DFT results

| Crystal | Space group | System | Method | Remark | Result |
|---|---|---|---|---|---|
| CaZnOS | P63mc | O vacancy | hybrid DFT (HSE06) | further charges may be stable | charge-state transition level (+2/+1) referenced to the VBM 1.49 eV; charge-state transition level (+2/+1) under the CBM 2.55 eV; charge-state transition level (+1/0) referenced to the VBM 1.84 eV; charge-state transition level (+1/0) under the CBM 2.20 eV |
| wurtzite AlN | P63mc | (B_Al + C_N) complex | PBE0 | B_Al–C_N(+3) has rearranged away from the named sites | charge-state transition level (+3/+2) referenced to the VBM 1.34 eV |
| Cd1 Mg1 Te2 | R3m | Cd_Te defect, on the 3a site, fractional coordinates 0, 0, 0.88 | DD-RSH-CAM | - | charge-state transition level (+2/+1) referenced to the VBM 1.44 eV; charge-state transition level (+2/+1) under the CBM 1.33 eV; charge-state transition level (+1/0) referenced to the VBM 1.51 eV; charge-state transition level (+1/0) under the CBM 1.25 eV; charge-state transition level (0/−1) referenced to the VBM 2.32 eV; charge-state transition level (0/−1) under the CBM 0.45 eV |
| Ge-I | - | (C_Ge + H_i) complex | DFT (r2SCAN) | at or just beyond a band edge in HSE06 | charge-state transition level (+1/0) referenced to the VBM -0.15 eV |
| tetragonal SrSnO3 | I4/mcm | Al_Sn defect | r2SCAN with HSE06 band edges | further charges may be stable | charge-state transition level (0/−1) referenced to the VBM 1.20 eV; charge-state transition level (0/−1) under the CBM 2.28 eV |
| LiNbO3-type LiTaO3 | - | P_i defect | DD-RSH-CAM | - | charge-state transition level (+5/+3) referenced to the VBM 3.69 eV; charge-state transition level (+5/+3) under the CBM 2.99 eV; charge-state transition level (+3/−3) referenced to the VBM 5.52 eV; charge-state transition level (+3/−3) under the CBM 1.16 eV |
| Bi1 N1 O4 | Pcca | Li_i defect | hybrid DFT (HSE06) | - | charge-state transition level (+1/0) referenced to the VBM 3.39 eV; charge-state transition level (+1/0) under the CBM 0.71 eV |
| Al1 La1 O3 | Cmcm | Vac_Al defect, 4c site (0, 0.41, 0.25) | hybrid DFT (HSE06) | further charges may be stable | charge-state transition level (−1/−3) referenced to the VBM 2.13 eV; charge-state transition level (−1/−3) under the CBM 3.95 eV |